compound; symmetry; method; remark; magnetic moment [μB per atom]
(H3O)PbFe5(HSO4)6(SO4)6; P1, #1; r²SCAN+U; the magnetic order is undecided; 0.1
Ta7N9; Immm, #71; r²SCAN; -; 0.0
CaGeO3 (calcium metagermanate); C2/c, #15; r²SCAN; -; 0.0
CsAgTe; C2/m, #12; r²SCAN+rVV10; -; 0.0
Th3HfO8; Pm-3m, #221; r²SCAN+rVV10; -; 0.0
W9Ru2PtC8; P-6m2, #187; r²SCAN; -; 0.0
ZrPb; Cmcm; r²SCAN; -; 0.0
Ca3Zn2Ta2SiO12; I41/acd, #142; r²SCAN; -; 0.0
K3Y3Sb4; I-43d, #220; r²SCAN; -; 0.0
BaPdS2; Cmcm, #63; r²SCAN+rVV10; -; 0.0
Y5Ni6; Cmmm; r²SCAN; -; 0.0
Ga4SbAsP2; I-4, #82; r²SCAN+rVV10; -; 0.0